potassium iron fluoride (KFe2F6) in P4/mmm by r2SCAN+U → volume 14.2 Å³ per atom
silver manganese fluoride (AgMnF4) in P2_1/c by PBE → density 4.45 g/cm³, energy above competing phases -1 meV/atom, cohesive energy 3.82 eV/atom
ZnZrF6 in Fm-3m by r²SCAN → density 3.44 g/cm³, energy above competing phases 19 meV/atom, cohesive energy 5.04 eV/atom
cobalt zirconium bromide (CoZrBr6) in P-31c by r2SCAN+U → density 4.20 g/cm³, energy above competing phases 4 meV/atom
lead copper oxide (Pb4CuO5) in P2_1/m by r²SCAN → net moment 0.00 μB per atom
lithium barium fluoride (LiBaF3) in Pm-3m by a learned potential, on a structure that the potential relaxed and DFT didn't → volume by a learned potential, on a structure that it relaxed and DFT didn't 12.38 Å³ per atom, formation energy by a learned potential, on a structure that it relaxed and DFT didn't -3.821 eV per atom, energy above rivals by a learned potential, on a structure that it relaxed and DFT didn't -12 meV per atom
Ta2CCl2 in P6_3/mmc by r2SCAN+rVV10 → energy of formation -1.07 eV per atom
Ca2Cd2P2Te in R-3m by HSE06 → calculated least direct gap 1.81 eV
magnesium nitride (Mg3N2) in P-3m1 by HSE06 → calculated least direct gap 2.81 eV [experiment: Mg3N2 (anti-bixbyite, Ia-3): band gap 2.8 eV]
Hg2MoSe2 in R3m by HSEsol → calculated least direct gap 0.90 eV, density 9.73 g/cm³, energy above competing phases 35 meV/atom
CuGaO(PO4) in C2/c by r2SCANh → energy of formation -1.94 eV per atom
bcc Au by r²SCAN → density 18.48 g/cm³, energy above competing phases 24 meV/atom, states at Fermi level 0.27 per eV per atom [experiment: Au (Fm-3m): density 19.32 g/cm³ (cast)]